Simulation summary

Q: What does r2SCAN+rVV10 give for RbIn2NpI6 (R3)?
A: The calculated band gap is 1.69 eV.

Q: What does DFT (r2SCAN) give for Ba4ZnSi3 (Pmm2)?
A: The reflectance at a wavelength of 450 nm is 42 %, the reflectance at a wavelength of 550 nm is 38 %, the reflectance at a wavelength of 633 nm is 40 % and the reflectance at a wavelength of 650 nm is 40 %.

Q: What does DFT (r2SCAN) give for K3GaO3 (C2/m, #12)?
A: The DOS effective mass m_d* of the conduction band is 0.44 mₑ, the effective conduction band density of states (300 K) is 7.4e+18 per cm³, the energy of the next conduction band above the lowest one is 2.74 eV, the valence-band hole effective mass is 17 mₑ, the DOS effective mass m*_DOS (holes) is 15 mₑ and the N_V (300 K) is 1.5e+21 per cm³.

Q: What does DFT (r2SCAN) give for Pt5GaSn (P4/mmm, #123)?
A: The bare Drude plasma energy is 4.15 eV, the lowest principal unscreened plasma frequency is 3.81 eV, the lowest plasmon frequency is 20.54 eV, the negative of the ratio of the real to the imaginary part of the permittivity at 633 nm is 0.12, the solar-weighted absorptance of an optically thick sample is 37 % and the daylight transmittance of a 10 nm film is 15 %.

Task: estimate the r2SCAN+rVV10 shifted to the HSE06 gap result for C10H14N8O2 (P-1, #2).
Answer: calculated absorption threshold measured from the band-gap energy 0.40 eV, threshold energy for direct absorption of 10 per micrometer 2.66 eV, 589 nm absorption coefficient due to k-conserving transitions 0.00 per μm and η_max of an ideal 0.5 μm thick solar cell (direct transitions only) 7.8 %

Task: estimate the DFT (r2SCAN) result for K2(OH)Br (P2_1/m, #11).
Answer: hole effective mass along b 7.6 mₑ and effective hole mass along a direction tilted 3° from the c axis 24 mₑ

Q: What does r2SCAN+rVV10 give for Sr2PuBr6 (C2/m, #12)?
A: The in-plane hole mass is 3.5 mₑ, the DOS effective mass m*_DOS (holes) is 5.4 mₑ, the N_V (300 K) is 3.2e+20 per cm³ and the energy separation to the next valence band of the same spin is 0.00 eV.

Q: What does r2SCAN+rVV10 shifted to the HSE06 gap give for KMgPO4·6H2O (Pmn21)?
A: The threshold energy for direct absorption of 1 per micrometer is 7.87 eV, the calculated absorption threshold measured from the band-gap energy is 1.25 eV, the threshold energy for direct absorption of 10 per micrometer is 8.37 eV, the 589 nm absorption coefficient due to k-conserving transitions is 0.00 per μm and the η_max of an ideal 0.5 μm thick solar cell (direct transitions only) is 0.0 %.

Task: estimate the DFT (r2SCAN) result for Y2Ni4As3P (P-4m2).
Answer: abs. cross section per particle volume (small sphere in water, 400–700 nm) 16 μm²/μm³ and abs. cross section per particle volume (small sphere in water, 700–1350 nm) 6.7 μm²/μm³

Task: estimate the hybrid DFT (HSE06) result for Ba6Y3Cu9O20 (P-1).
Answer: maximum absolute site-projected moment within Cu spheres 0.68 μB

Task: estimate the r2SCAN+U+rVV10 result for Tutton salt (NH4)2Ni(SO4)2·6H2O.
Answer: EFG V_zz (N) 0.51 ×10²¹ V/m², N-site field-gradient asymmetry parameter 0.62, N quadrupolar coupling magnitude 0.253 MHz, highest zero-field quadrupole resonance frequency of the N nuclei 0.228 MHz, EFG V_zz (Ni) -1.17 ×10²¹ V/m² and Ni-site field-gradient asymmetry parameter 0.39

Q: What does DFT (r2SCAN) give for SrAgAl (Pnma, #62)?
A: The interband part of Im ε(ω) at a photon energy of 0.5 eV is 39, the interband part of Im ε(ω) at a photon energy of 0.75 eV is 43, the interband part of Im ε(ω) at a photon energy of 1 eV is 44, the interband part of Im ε(ω) at a photon energy of 1.25 eV is 34, the interband part of Im ε(ω) at a photon energy of 1.5 eV is 29 and the interband part of Im ε(ω) at a photon energy of 2 eV is 18.